The (11-20) face of WMoSi2C4 [P3m1] (7.7 Å thick) was studied in DFT (PBEsol), where its surface energy equals 2.25 J/m^2.

The (100) face of NaLiTe [P4/nmm] (9.0 Å thick) was studied in DFT (PBEsol), where its surface energy equals 0.42 J/m^2.

Within HSE06 hybrid DFT, the (101) face of YB2C2 [I4/mcm] (8.5 Å thick) (remark: doubtful: it includes the strain energy of another functional's geometry) is found to have a surface energy of 1.77 J/m^2.

Within r2SCAN meta-GGA, the (010) face of Mg8Au3Bi2 [Cmmm] (14.6 Å thick) is found to have a surface energy of 0.59 J/m^2.

Within DFT (PBEsol), the (110) face of Hf3TaRh2 [P4/mmm] (9.2 Å thick) is found to have a surface energy of 2.04 J/m^2.

Within PET-OMat-S (machine-learned potential), the (110) face of TaPtZn2 [P4mm] (4.0 Å thick) is found to have a surface energy of 1.58 J/m^2.

Within DFT (PBEsol), the (11-20) face of B4 MgS (14.1 Å thick) is found to have a surface energy of 0.61 J/m^2.

The (100) face of K2HOBr [P2_1/m] (6.3 Å thick) was studied in WC (remark: doubtful: it includes the strain energy of another functional's geometry), where its surface energy equals 0.18 J/m^2.

Within HSE12+SOC, the (100) face of BaSO4 [Pnma] (8.8 Å thick) (remark: doubtful: it includes the strain energy of another functional's geometry) is found to have a surface energy of 0.53 J/m^2.

The (11-20) face of MgPb2S2Se [P-3m1] (8.1 Å thick) was studied in SevenNet-l3i5 (machine-learned potential), where its surface energy equals 0.21 J/m^2.

The (100) face of FeIr2 [C2/m] (14.0 Å thick) was studied in HSE12s (remark: not the ground state; doubtful: it includes the strain energy of another functional's geometry), where its surface energy equals 2.69 J/m^2.

Within HSE06 hybrid DFT, the (001) surface of FePt2Ni6 [C2/m] (7.2 Å film) (remark: doubtful: it includes the strain energy of another functional's geometry) is found to have a surface energy of 1.89 J/m^2.

The (11-20) face of MgPbSe2 [R3m] (12.0 Å thick) was studied in mBEEF (remark: doubtful: it includes the strain energy of another functional's geometry), where its surface energy equals 0.23 J/m^2.

The (010) face of AgGa4Al3 [C2/m] (4.3 Å thick) was studied in SevenNet-0 (machine-learned potential), where its surface energy equals 0.60 J/m^2.

Within HISS, the (010) face of YNb2O6 [C2/m] (7.6 Å thick) (remark: doubtful: it includes the strain energy of another functional's geometry) is found to have a surface energy of 0.93 J/m^2.

The (110) face of TiIr2In [P4/mmm] (6.3 Å thick) was studied in mBEEF (remark: doubtful: it includes the strain energy of another functional's geometry), where its surface energy equals 1.96 J/m^2.

Within r2SCAN+D3(BJ), the (101) surface of Hf5Te4 [I4/m] (10.5 Å film) is found to have a surface energy of 1.45 J/m^2.

Within r2SCAN meta-GGA, the (100) face of SrGaAlSe4 [P4/nbm] (15.3 Å thick) is found to have a surface energy of 0.26 J/m^2.

Within HSE03, the (101) face of La2Sb [P4/nmm] (12.3 Å thick) (remark: doubtful: it includes the strain energy of another functional's geometry) is found to have a surface energy of 0.95 J/m^2.

Within PET-OMat-S (machine-learned potential), the (11-20) face of MgPbSSe [P-6m2] (6.0 Å thick) is found to have a surface energy of 0.47 J/m^2.

The (001) face of Mo3Zn2N [P4_132] (6.7 Å thick) was studied in r2SCAN meta-GGA, where its surface energy equals 2.55 J/m^2.

Within DFT (PBEsol), the (001) face of Mn2Fe2Co3 [I4/mmm] (9.9 Å thick) is found to have a surface energy of 2.79 J/m^2.

Within HSE06 hybrid DFT, the (100) surface of LaSnSe [P4/nmm] (16.7 Å film) (remark: doubtful: it includes the strain energy of another functional's geometry) is found to have a surface energy of 0.85 J/m^2.

Within r2SCAN meta-GGA, the (110) face of Hf2Ru [P4/mmm] (9.1 Å thick) is found to have a surface energy of 2.02 J/m^2.